DFT results

At the HISS level, LaPtIn3 (I4mm, no. 107) (+1% biaxial strain in the (001) plane) shows a density of states within about 0.2 eV of the Fermi level of 0.367 states/eV per atom, an energy relative to the unstrained cell of 1.096 meV/atom and a mean in-plane stress, positive in tension of 0.700 GPa.